Calculated properties

## Be2AlPN4 [I-4]
HSE06 results
calculated smallest direct band-gap energy E_g,dir: 5.01 eV
density: 3.28 g/cm^3